Relaxed structures from a DFT study of interstitial Si near the interface of SiO2 on Si3N4

They can include metastable forms and reference structures, such as a clean host or a free molecule. Learned potentials proposed many of the starting structures, and made any amorphous part.

A periodic cell (H11N81O75Si98, charge +1, net moment 1 μB), relaxed in r2SCAN:
265
Lattice="11.3 0 0 0 11.3 0 0.0291 0.0511 25.4063" pbc="T T T"
O 6.307 10.12 0.132
Si 6.895 8.609 0.243
N 1.808 6.411 0.316
Si 3.235 9.706 0.318
O 10.535 10.556 0.277
O 9.058 5.822 0.444
N 10.731 7.829 0.403
Si 9.652 2.233 0.671
O 5.009 5.887 0.783
N 4.202 8.329 0.801
O 11.116 2.919 0.903
N 1.693 9.229 0.863
Si 1.182 1.988 1.078
Si 6.157 4.78 1.083
N 3.791 11.124 1.092
N 8.326 3.08 1.282
Si 3.513 3.791 1.347
Si 5.526 10.892 1.284
Si 10.049 6.605 1.444
N 6.289 1.015 1.617
O 2.58 2.511 1.708
N 5.126 3.487 1.729
N 9.281 0.838 1.786
N 6.655 7.946 1.823
Si 10.637 11.097 1.85
N 11.243 5.492 2.017
Si 1.563 6.103 1.959
Si 7.801 1.573 2.064
N 0.686 0.854 2.218
N 2.753 4.941 2.337
N 7.13 5.269 2.435
Si 5.05 8.389 2.368
Si 1.32 9.171 2.566
Si 5.549 2.131 2.734
Si 8.06 3.877 2.793
N 10.992 9.743 2.825
N 5.221 10.028 2.796
N 9.175 7.108 2.912
H 10.278 9.029 2.933
Si 3.775 10.998 2.893
Si 7.417 6.912 2.962
N 1.5 7.523 3.058
N 7.111 2.522 3.405
Si 10.998 4.613 3.472
H 3.648 6.849 3.46
N 2.393 10.164 3.506
N 4.331 1.245 3.642
N 0.889 3.413 3.742
N 9.504 3.848 3.736
N 4.418 7.463 3.677
Si 0.709 1.682 3.829
Si 2.397 4.227 3.852
H 9.73 1.89 4.085
N 10.455 1.276 4.423
Si 9.67 6.722 4.556
N 6.833 7.38 4.583
N 2.425 5.659 4.724
N 11.174 5.997 4.653
Si 1.357 6.914 4.716
N 1.967 1.132 4.893
N 3.447 3.516 4.997
Si 3.532 1.853 5.106
N 8.445 5.557 5.12
Si 1.892 10.706 5.088
H 7.414 2.451 5.192
Si 5.248 7.205 5.158
Si 9.026 4.016 5.45
N 0.318 10.41 5.651
Si 10.265 0.309 5.757
Si 7.789 6.845 5.932
N 9.27 7.779 5.862
N 8.055 2.709 5.952
Si 3.312 4.987 5.961
N 4.869 5.668 6.027
N 1.858 7.705 6.198
N 3.071 10.145 6.235
H 10.873 4.974 6.344
N 8.902 10.686 6.261
H 5.551 10.672 6.422
N 10.187 4.284 6.631
N 5.064 8.276 6.553
N 4.175 1.534 6.687
Si 3.355 8.526 6.792
Si 9.286 9.094 6.894
Si 4.279 11.132 6.969
N 10.726 0.867 7.282
N 2.273 5.185 7.364
Si 5.787 5.282 7.446
N 7.003 6.56 7.41
Si 0.353 10.656 7.356
Si 7.456 2.498 7.541
N 6.056 3.555 7.65
Si 1.818 6.808 7.733
Si 7.968 10.907 7.738
N 7.689 9.171 7.75
N 6.785 0.881 7.917
Si 6.324 8.145 7.858
N 10.752 9.311 7.94
N 1.625 0.231 8.127
Si 4.668 2.562 8.081
Si 10.245 3.805 8.228
N 0.581 3.174 8.264
N 3.155 7.703 8.327
Si 0.517 1.512 8.38
N 8.915 2.732 8.49
Si 1.948 4.08 8.62
N 4.207 10.856 8.701
N 3.262 3.112 8.871
N 4.896 5.559 8.866
N 0.568 6.978 8.932
Si 5.652 0.39 9.238
N 8.868 11.182 9.179
Si 0.225 8.634 9.29
Si 4.286 7.035 9.449
Si 2.582 10.996 9.422
N 5.604 8.167 9.472
Si 9.384 1.487 9.572
N 10.203 4.873 9.567
H 5.273 5.004 9.627
N 5.089 1.879 9.711
N 11.066 1.294 9.941
N 1.675 9.581 9.862
H 9.339 4.873 10.089
N 1.689 4.856 10.151
Si 0.22 5.761 10.18
N 6.452 10.669 10.307
Si 3.56 2.328 10.407
N 2.395 1.034 10.655
Si 8.041 11.201 10.664
Si 5.842 9.163 10.848
N 10.869 8.732 10.878
N 8.405 1.609 10.961
H 8.757 7.093 10.987
N 3.851 6.53 11.054
Si 0.629 0.916 11.338
Si 2.902 5.059 11.337
Si 1.135 9.266 11.454
N 3.668 3.523 11.697
Si 9.928 7.577 11.729
N 11.115 6.282 11.81
O 7.013 8.778 11.946
N 4.446 9.207 11.94
N 8.686 10.798 12.233
Si 3.713 7.682 12.331
N 0.925 10.744 12.258
N 1.988 8.046 12.364
Si 9.045 1.22 12.475
N 10.75 1.653 12.558
O 2.18 5.452 12.755
Si 1.104 6.652 12.888
O 5.601 4.816 12.963
Si 7.404 9.999 12.99
N 6.054 11.121 13.046
Si 4.514 3.612 13.233
N 9.564 8.18 13.295
Si 4.583 10.298 13.325
H 10.104 9.024 13.468
O 3.274 11.245 13.503
O 8 1.691 13.66
O 5.364 2.317 13.652
N 4.537 7.094 13.839
Si 1.708 10.874 13.753
Si 6.471 1.206 13.969
Si 5.922 6.021 13.988
O 7.368 6.804 13.964
Si 0.076 1.987 14.08
O 1.117 3.218 14.13
O 3.554 3.932 14.549
O 0.816 6.94 14.48
Si 8.366 7.997 14.5
O 0.921 0.691 14.599
O 1.6 9.504 14.564
N 7.54 9.501 14.634
N 4.806 9.6 14.935
O 10.187 2.259 15.122
Si 2.194 3.49 15.319
Si 4.418 7.986 15.317
O 6.081 5.227 15.416
Si 1.441 8.139 15.374
O 6.368 0.58 15.488
Si 6.279 10.236 15.621
O 9.083 7.857 15.936
O 2.923 7.774 15.981
O 2.486 2.103 16.135
O 1.431 4.475 16.414
O 5.479 7.43 16.456
O 0.521 8.538 16.64
Si 10.139 2.195 16.721
Si 6.282 6.033 16.799
O 10.6 6.051 16.919
O 1.743 10.879 17.077
Si 1.691 1.202 17.225
O 8.776 1.484 17.151
Si 9.278 6.923 17.224
O 6.247 9.954 17.239
O 0.113 1.423 17.302
O 7.816 6.196 17.32
O 10.267 3.654 17.364
Si 0.138 4.766 17.393
Si 0.82 9.716 17.701
O 5.544 5.2 17.953
O 4.768 2.777 18.39
Si 8.007 1.748 18.537
O 7.372 3.237 18.477
O 10.754 10.043 18.485
O 4.369 0.098 18.606
O 2.339 1.636 18.639
O 9.619 7.668 18.629
Si 5.864 10.758 18.593
O 6.813 0.722 18.746
Si 5.912 3.86 18.777
O 1.818 9.035 18.822
O 0.632 4.934 18.925
Si 3.255 8.364 18.859
Si 3.891 1.595 19.062
Si 9.896 9.03 19.451
O 9.037 1.448 19.736
O 8.461 9.644 19.8
O 5.96 9.863 19.961
O 5.964 4.312 20.322
Si 0.84 4.788 20.522
O 3.983 1.875 20.647
O 2.063 3.751 20.744
O 4.049 6.104 20.664
Si 2.795 7.061 20.852
O 10.686 8.88 20.866
Si 7.296 9.832 20.912
O 1.403 6.272 21.01
Si 8.945 0.96 21.28
O 10.761 4.382 21.302
Si 5.142 5.16 21.408
O 10.252 0.078 21.642
Si 3.243 2.979 21.563
O 7.642 11.292 21.578
O 2.999 8.333 21.822
O 7.191 8.608 21.972
O 8.94 2.382 22.058
Si 10.889 9.963 22.087
O 4.281 4.056 22.214
O 6.085 6.158 22.206
O 1.19 10.205 22.294
Si 10.065 3.471 22.501
O 2.576 2.18 22.759
Si 6.923 7.322 22.957
Si 2.221 9.179 22.994
O 11.267 2.573 23.073
O 8.291 6.585 23.415
O 10.193 9.395 23.431
Si 1.426 2.805 23.685
O 9.369 4.317 23.691
O 1.544 4.492 23.684
O 1.299 8.112 23.782
O 3.705 6.462 23.978
O 3.246 9.822 24.066
N 6.132 7.752 24.4
Si 8.41 5.354 24.488
Si 2.567 5.417 24.576
H 9.532 1.807 24.706
O 1.563 1.798 24.94
O 6.964 4.781 25.011
Si 9.989 9.234 25.04
Si 4.718 7.125 25.127
O 3.383 4.168 25.198
O 8.458 8.886 25.295
Si 1.093 7.944 25.379

A periodic cell (H11N81O75Si98, charge +1, net moment 1 μB), relaxed in r2SCAN:
265
Lattice="11.3 0 0 0 11.3 0 0.0291 0.0511 25.4063" pbc="T T T"
O 6.298 10.145 0.141
N 1.788 6.463 0.343
Si 6.867 8.628 0.265
Si 3.209 9.722 0.308
O 10.504 10.589 0.32
O 8.971 5.922 0.38
N 10.713 7.859 0.442
Si 9.625 2.251 0.683
O 4.979 5.926 0.804
N 4.179 8.365 0.828
O 11.082 2.94 0.926
N 1.665 9.264 0.866
Si 1.151 2.008 1.058
Si 6.111 4.804 1.092
N 3.767 11.145 1.078
N 8.297 3.1 1.283
Si 3.471 3.825 1.325
Si 5.501 10.918 1.28
Si 10 6.614 1.419
N 6.257 1.047 1.609
O 2.553 2.532 1.671
N 5.079 3.516 1.729
N 9.255 0.867 1.822
N 6.622 7.968 1.845
Si 10.613 11.125 1.885
N 11.196 5.498 1.996
Si 1.518 6.125 1.964
Si 7.767 1.597 2.068
N 0.673 0.876 2.217
N 2.709 4.957 2.337
N 7.103 5.283 2.436
Si 5.024 8.422 2.386
Si 1.295 9.186 2.567
Si 5.512 2.159 2.724
Si 8.032 3.892 2.797
N 5.199 10.063 2.801
N 9.147 7.105 2.908
N 10.973 9.765 2.851
Si 3.747 11.021 2.877
Si 7.391 6.923 2.96
H 10.259 9.05 2.952
N 1.47 7.537 3.073
N 7.071 2.547 3.409
Si 10.978 4.602 3.447
H 3.618 6.889 3.476
N 2.378 10.176 3.501
N 4.296 1.265 3.628
N 0.877 3.416 3.742
N 9.49 3.833 3.727
N 4.398 7.489 3.699
Si 0.705 1.686 3.829
Si 2.381 4.235 3.852
H 9.714 1.839 4.074
N 10.459 1.267 4.44
Si 9.658 6.702 4.538
N 11.163 5.981 4.64
N 6.826 7.369 4.592
N 2.418 5.662 4.735
Si 1.34 6.911 4.722
N 1.953 1.128 4.908
N 3.43 3.514 4.998
Si 3.519 1.85 5.102
N 8.438 5.532 5.116
Si 1.892 10.7 5.088
H 7.413 2.439 5.191
Si 5.242 7.197 5.162
Si 9.031 3.995 5.444
N 0.325 10.384 5.659
Si 10.277 0.285 5.763
N 8.066 2.681 5.949
Si 7.788 6.82 5.928
N 9.27 7.752 5.858
Si 3.309 4.977 5.96
N 4.869 5.652 6.025
N 1.848 7.689 6.216
N 3.078 10.124 6.226
H 10.868 4.962 6.343
N 8.916 10.658 6.264
H 5.567 10.658 6.391
N 10.187 4.269 6.634
N 5.065 8.259 6.564
N 4.181 1.513 6.678
Si 3.354 8.508 6.795
Si 9.294 9.062 6.891
Si 4.296 11.108 6.948
N 10.737 0.833 7.296
N 2.279 5.159 7.374
Si 5.796 5.25 7.432
N 7.009 6.53 7.407
Si 0.361 10.62 7.361
Si 7.472 2.468 7.537
N 6.067 3.523 7.644
Si 1.825 6.78 7.739
Si 7.982 10.875 7.737
Si 6.334 8.113 7.85
N 7.699 9.141 7.75
N 6.802 0.848 7.914
N 10.762 9.274 7.946
N 1.64 0.189 8.129
Si 4.679 2.53 8.072
Si 10.255 3.777 8.227
N 0.59 3.141 8.266
N 3.165 7.673 8.331
Si 0.539 1.477 8.383
N 8.931 2.698 8.491
Si 1.958 4.047 8.622
N 4.23 10.818 8.684
N 3.269 3.072 8.869
N 4.902 5.517 8.852
N 0.581 6.939 8.948
Si 5.672 0.35 9.229
N 8.888 11.148 9.177
Si 0.238 8.595 9.292
Si 4.3 6.993 9.436
Si 2.608 10.946 9.411
N 5.628 8.117 9.467
Si 9.416 1.447 9.564
N 10.216 4.835 9.582
H 5.279 4.959 9.611
N 5.102 1.839 9.704
N 11.098 1.249 9.949
N 1.699 9.534 9.861
H 9.345 4.842 10.092
N 1.695 4.809 10.166
Si 0.234 5.723 10.195
N 6.481 10.631 10.299
Si 3.571 2.277 10.394
N 2.422 0.975 10.656
Si 8.07 11.169 10.665
Si 5.899 9.112 10.829
N 10.9 8.688 10.889
N 8.452 1.572 10.964
N 3.861 6.472 11.039
H 8.791 7.042 11.019
Si 0.67 0.854 11.339
Si 2.909 5.011 11.345
Si 1.173 9.207 11.453
N 3.664 3.467 11.693
N 11.153 6.249 11.837
Si 9.963 7.541 11.75
O 7.074 8.73 11.929
N 4.504 9.14 11.91
N 8.735 10.758 12.232
Si 3.768 7.625 12.305
N 0.968 10.671 12.274
N 2.042 8.01 12.395
Si 9.093 1.178 12.474
N 10.815 1.589 12.571
O 2.209 5.404 12.787
Si 1.141 6.621 12.916
O 5.617 4.726 12.952
Si 7.468 9.938 12.991
N 6.123 11.056 13.024
Si 4.529 3.517 13.208
N 9.605 8.169 13.309
Si 4.664 10.226 13.281
O 3.365 11.168 13.428
H 10.145 9.015 13.466
O 8.029 1.676 13.632
O 5.388 2.228 13.597
Si 1.821 10.788 13.728
N 4.652 7.033 13.771
Si 6.518 1.15 13.938
Si 6.014 5.943 13.941
O 7.462 6.745 13.973
Si 0.107 1.819 14.123
O 0.934 3.197 14.396
O 3.524 3.709 14.534
O 0.831 6.943 14.508
Si 8.425 7.973 14.53
O 1.174 0.684 14.553
N 7.558 9.453 14.649
O 1.7 9.487 14.667
N 4.836 9.546 14.904
O 10.185 1.644 15.142
Si 4.546 7.916 15.238
Si 2.209 3.322 15.383
O 6.164 5.148 15.365
Si 1.512 8.101 15.427
O 6.397 0.546 15.461
Si 6.286 10.211 15.636
O 3.028 7.54 15.861
O 9.18 7.901 15.963
O 2.378 2.028 16.347
O 1.662 4.612 16.446
O 5.619 7.397 16.367
Si 10.218 1.951 16.711
Si 6.402 5.988 16.724
O 0.828 8.386 16.845
O 10.576 3.504 16.866
O 10.628 6.016 16.864
O 8.749 1.652 17.222
Si 2.966 5.825 17.182
O 7.925 6.154 17.244
Si 9.351 6.935 17.237
Si 0.151 4.736 17.322
O 6.156 9.989 17.251
Si 1.696 1.016 17.483
O 0.092 1.141 17.454
O 1.961 10.695 17.512
O 5.671 5.195 17.882
Si 1.218 9.36 18.108
O 4.76 2.862 18.412
Si 8.022 1.805 18.641
Si 5.863 10.797 18.64
O 6.877 0.719 18.732
O 9.667 7.601 18.681
O 11.092 9.787 18.743
O 4.419 0.221 18.779
O 2.333 1.664 18.816
O 7.361 3.277 18.771
Si 5.892 3.943 18.861
O 0.395 4.732 18.886
Si 3.909 1.708 19.186
O 2.112 8.473 19.157
Si 9.994 8.927 19.581
O 9.12 1.466 19.759
O 8.576 9.646 19.816
O 6.048 9.856 19.951
O 3.808 6.559 20.202
O 5.734 4.635 20.295
Si 2.463 7.471 20.421
Si 0.692 4.899 20.48
O 4.014 2.184 20.721
O 1.872 3.829 20.725
O 1.229 6.427 20.697
Si 7.372 9.873 20.899
Si 4.808 5.656 21.143
O 10.649 8.784 21.061
Si 8.975 0.998 21.307
O 10.639 4.535 21.325
O 7.651 0.058 21.535
Si 3.151 3.274 21.552
O 10.241 0.079 21.688
O 2.803 8.408 21.7
O 3.953 4.601 22.036
O 5.749 6.622 21.991
O 7.289 8.734 22.042
O 8.93 2.426 22.067
Si 10.853 9.972 22.186
O 1.13 10.279 22.408
Si 10.027 3.548 22.505
O 2.648 2.448 22.814
Si 6.808 7.426 22.904
O 11.273 2.664 23.005
Si 2.176 9.178 22.972
O 8.071 6.472 23.271
O 10.123 9.433 23.511
Si 1.396 2.924 23.691
O 9.333 4.335 23.736
O 1.442 4.61 23.739
O 1.25 8.121 23.785
O 3.668 6.552 24.01
O 3.232 9.779 24.055
N 6.109 7.788 24.417
Si 8.309 5.368 24.454
Si 2.533 5.498 24.578
H 9.527 1.811 24.721
O 1.501 1.857 24.905
O 6.896 4.768 25.022
Si 4.692 7.17 25.147
Si 9.956 9.262 25.107
O 3.347 4.229 25.179
Si 1.064 7.979 25.383
O 8.438 8.884 25.369

A periodic cell (H11N81O75Si98, charge +1, net moment 1 μB), relaxed in r2SCAN:
265
Lattice="11.3 0 0 0 11.3 0 0.0291 0.0511 25.4063" pbc="T T T"
O 6.309 10.15 0.137
Si 6.881 8.633 0.245
N 1.799 6.469 0.336
Si 3.223 9.731 0.309
O 10.505 10.593 0.31
O 8.99 5.919 0.356
N 10.722 7.863 0.412
Si 9.631 2.254 0.675
O 4.995 5.927 0.793
N 4.191 8.367 0.816
O 11.091 2.942 0.906
N 1.676 9.27 0.858
Si 1.159 2.012 1.044
Si 6.125 4.801 1.087
N 3.78 11.15 1.082
N 8.308 3.107 1.282
Si 3.48 3.827 1.324
Si 5.514 10.921 1.281
Si 10.011 6.619 1.406
N 6.268 1.05 1.61
O 2.561 2.533 1.662
N 5.089 3.517 1.725
N 9.262 0.871 1.811
N 6.639 7.973 1.826
Si 10.62 11.129 1.877
N 11.204 5.504 1.989
Si 1.527 6.13 1.96
Si 7.777 1.603 2.068
N 0.678 0.882 2.205
N 2.717 4.961 2.331
N 7.115 5.289 2.426
Si 5.039 8.422 2.377
Si 1.306 9.192 2.564
Si 5.522 2.162 2.727
Si 8.043 3.899 2.798
N 10.983 9.769 2.84
N 5.211 10.062 2.797
N 9.156 7.113 2.895
H 10.269 9.055 2.948
Si 3.759 11.023 2.884
Si 7.4 6.93 2.954
N 1.479 7.542 3.065
N 7.081 2.553 3.407
Si 10.983 4.614 3.448
H 3.626 6.893 3.465
N 2.385 10.181 3.502
N 4.308 1.269 3.632
N 0.882 3.424 3.733
N 9.496 3.844 3.732
N 4.41 7.488 3.686
Si 0.709 1.693 3.823
Si 2.386 4.242 3.85
H 9.724 1.861 4.084
N 10.463 1.272 4.434
Si 9.662 6.719 4.536
N 11.166 5.994 4.634
N 6.829 7.382 4.583
N 2.421 5.67 4.73
Si 1.346 6.919 4.72
N 1.958 1.137 4.899
N 3.435 3.522 4.994
Si 3.523 1.859 5.108
N 8.441 5.55 5.111
Si 1.892 10.709 5.091
H 7.412 2.455 5.203
Si 5.245 7.207 5.16
Si 9.031 4.014 5.452
N 0.325 10.399 5.664
Si 10.279 0.301 5.77
Si 7.789 6.839 5.926
N 9.271 7.772 5.852
N 8.063 2.703 5.958
Si 3.31 4.986 5.962
N 4.87 5.663 6.024
N 1.85 7.698 6.211
N 3.073 10.139 6.233
N 8.916 10.675 6.27
H 10.864 4.984 6.361
H 5.554 10.672 6.413
N 10.181 4.291 6.646
N 5.064 8.271 6.56
N 4.172 1.53 6.688
Si 3.353 8.519 6.797
Si 9.294 9.078 6.896
Si 4.283 11.125 6.966
N 10.738 0.85 7.3
N 2.279 5.167 7.375
Si 5.793 5.267 7.438
N 7.007 6.548 7.404
Si 0.36 10.635 7.37
Si 7.467 2.484 7.548
N 6.062 3.539 7.653
Si 1.823 6.791 7.741
Si 7.98 10.892 7.745
N 7.696 9.156 7.752
N 6.796 0.864 7.922
Si 6.329 8.131 7.858
N 10.76 9.286 7.953
N 1.631 0.202 8.15
Si 4.674 2.546 8.09
Si 10.253 3.792 8.24
N 0.587 3.155 8.273
N 3.161 7.688 8.329
Si 0.53 1.491 8.401
N 8.926 2.713 8.503
Si 1.957 4.06 8.633
N 4.217 10.836 8.698
N 3.267 3.087 8.89
N 4.901 5.54 8.858
N 0.579 6.948 8.948
Si 5.663 0.366 9.24
N 8.88 11.164 9.187
Si 0.233 8.603 9.304
Si 4.292 7.014 9.445
Si 2.596 10.961 9.437
N 5.614 8.143 9.473
Si 9.4 1.466 9.587
N 10.216 4.851 9.59
H 5.277 4.982 9.617
N 5.098 1.855 9.718
N 1.69 9.543 9.88
N 11.084 1.272 9.966
H 9.358 4.834 10.122
N 1.702 4.826 10.172
Si 0.238 5.734 10.205
N 6.466 10.643 10.307
Si 3.569 2.294 10.422
N 2.413 0.991 10.679
Si 8.053 11.175 10.672
Si 5.86 9.137 10.848
N 10.889 8.684 10.898
N 8.424 1.579 10.979
N 3.855 6.502 11.047
H 8.778 7.043 11.056
Si 0.646 0.869 11.365
Si 2.917 5.027 11.356
Si 1.157 9.218 11.473
N 3.673 3.485 11.721
N 11.156 6.248 11.845
Si 9.962 7.536 11.772
N 4.457 9.189 11.925
O 7.024 8.738 11.953
N 8.698 10.758 12.238
Si 3.747 7.653 12.322
N 0.924 10.686 12.28
N 2.02 8.024 12.427
Si 9.068 1.177 12.487
N 10.766 1.607 12.589
O 2.227 5.421 12.792
Si 1.136 6.612 12.941
O 5.62 4.744 12.978
Si 7.424 9.953 13.003
N 6.077 11.084 13.045
Si 4.521 3.548 13.259
N 9.611 8.156 13.337
Si 4.596 10.269 13.319
H 10.156 8.997 13.506
O 5.391 2.255 13.627
O 3.234 11.125 13.551
O 8.039 1.652 13.682
N 4.653 7.074 13.776
Si 1.663 10.759 13.804
Si 6.506 1.164 13.966
Si 5.987 5.975 13.951
O 7.445 6.744 13.983
Si 0.1 1.907 14.115
O 1.202 3.083 14.139
O 0.812 6.869 14.528
Si 8.413 7.964 14.537
O 0.888 0.586 14.633
O 3.595 3.783 14.629
O 1.43 9.447 14.693
N 7.571 9.462 14.657
N 4.852 9.585 14.918
O 10.271 2.243 15.206
Si 4.499 7.968 15.244
Si 2.231 3.29 15.379
O 6.117 5.188 15.404
Si 1.489 8.033 15.446
O 6.4 0.56 15.488
Si 6.301 10.221 15.638
O 3.023 7.684 15.805
O 9.089 7.791 15.999
O 2.45 1.877 16.202
O 1.464 4.328 16.436
O 5.579 7.449 16.395
Si 6.331 6.056 16.733
Si 10.248 1.993 16.792
O 10.454 5.776 16.816
O 0.81 8.225 16.899
O 8.765 1.501 17.145
Si 1.717 0.911 17.333
O 0.111 0.987 17.259
Si 9.297 6.808 17.254
O 6.209 9.984 17.256
Si 0.158 4.65 17.395
O 7.796 6.13 17.392
O 1.983 10.584 17.465
O 10.527 3.357 17.588
O 5.449 5.229 17.883
Si 1.216 9.274 18.079
O 4.806 2.77 18.341
Si 3.566 5.628 18.269
Si 8.029 1.775 18.543
O 7.372 3.284 18.57
Si 5.871 10.787 18.627
O 4.403 0.163 18.748
O 6.841 0.749 18.747
O 2.312 1.609 18.68
O 9.689 7.506 18.672
O 11.102 9.722 18.73
Si 5.894 3.867 18.8
O 0.562 5.122 18.881
Si 3.869 1.652 19.094
O 2.111 8.429 19.194
Si 9.999 8.853 19.547
O 9.106 1.484 19.697
O 8.581 9.582 19.773
O 6.06 9.854 19.945
O 3.895 6.547 20.069
O 5.83 4.607 20.231
Si 0.714 4.962 20.485
Si 2.502 7.504 20.47
O 3.955 2.163 20.624
O 1.795 3.78 20.697
O 1.38 6.413 20.895
Si 7.4 9.851 20.868
O 10.643 8.731 21.04
Si 4.887 5.593 21.11
Si 9.018 0.987 21.241
O 10.639 4.575 21.289
Si 3.105 3.242 21.472
O 7.708 11.332 21.498
O 10.292 0.058 21.595
O 2.959 8.4 21.727
O 3.942 4.577 21.911
O 8.979 2.412 22.013
O 5.759 6.599 21.96
O 7.295 8.714 22.016
Si 10.886 9.948 22.125
O 1.179 10.223 22.311
Si 10.048 3.557 22.464
O 2.671 2.456 22.783
Si 6.819 7.421 22.892
O 11.301 2.686 22.97
Si 2.231 9.179 22.964
O 8.069 6.454 23.25
O 10.176 9.461 23.483
Si 1.419 2.934 23.67
O 9.334 4.325 23.698
O 1.468 4.617 23.717
O 1.299 8.126 23.772
O 3.687 6.539 23.997
O 3.251 9.813 24.054
Si 8.322 5.356 24.44
N 6.112 7.791 24.395
Si 2.544 5.501 24.577
H 9.526 1.821 24.709
O 1.518 1.87 24.886
O 6.907 4.763 25.011
Si 4.703 7.169 25.14
Si 9.971 9.271 25.076
O 3.355 4.23 25.176
O 8.445 8.885 25.299
Si 1.079 7.987 25.372
